First-principles data

## ordered ScTiSi0.5Ge0.5 (space group Imma, no. 74)
PET-OMat-S (machine-learned potential) results
shear sound speed (polycrystalline): 3.471 km s⁻¹
elastic Debye temperature θD: 435.5 K

## Fe10 Mn1 V1 (space group C2/m, no. 12)
PET-OMat-S (machine-learned potential) results
shear sound speed (polycrystalline): 3.233 km s⁻¹
elastic Debye temperature θD: 474.8 K

## Au1 Mg2 Pt1 Sb2 (space group P-4m2, no. 115)
PET-OMAD-S (machine-learned potential) results
shear sound speed (polycrystalline): 2.005 km s⁻¹
elastic Debye temperature θD: 240.4 K

## Be1 Cd2 S4 Se2 Zn3 (space group P1, no. 1)
PET-OMAD-S (machine-learned potential) results
shear sound speed (polycrystalline): 2.437 km s⁻¹
elastic Debye temperature θD: 295.4 K

## ordered In0.5Al0.5BN2 (space group Pm, no. 6)
PBEsol results
shear sound speed (polycrystalline): 4.978 km s⁻¹
elastic Debye temperature θD: 794.0 K

## IrCo2AlGa2 (space group I4mm)
SevenNet-l3i5 (machine-learned potential) results
shear sound speed (polycrystalline): 2.328 km s⁻¹
elastic Debye temperature θD: 335.8 K

## S2 Sc2 Se1 (space group Immm, no. 71)
PBEsol results
shear sound speed (polycrystalline): 3.216 km s⁻¹
elastic Debye temperature θD: 379.5 K

## ordered WSi0.25Ge1.75 (space group Imm2, no. 44)
PET-OMAD-S (machine-learned potential) results
shear sound speed (polycrystalline): 3.446 km s⁻¹
elastic Debye temperature θD: 462.3 K

## W8AlB3 (space group P422)
HSE06 results
shear sound speed (polycrystalline): 3.066 km s⁻¹
elastic Debye temperature θD: 434.6 K

## Au8 Co1 Cu1 (space group Cmmm, no. 65)
PBEsol results
remark: not the ground state
shear sound speed (polycrystalline): 1.352 km s⁻¹
elastic Debye temperature θD: 181.8 K

## Pt2 Ta1 (space group Immm, no. 71)
HSE06 results
shear sound speed (polycrystalline): 2.397 km s⁻¹
elastic Debye temperature θD: 319.2 K

## Pd1 Pt5 Ta4 (space group Amm2, no. 38)
MACE-MPA-0 (machine-learned potential) results
shear sound speed (polycrystalline): 2.026 km s⁻¹
elastic Debye temperature θD: 267.4 K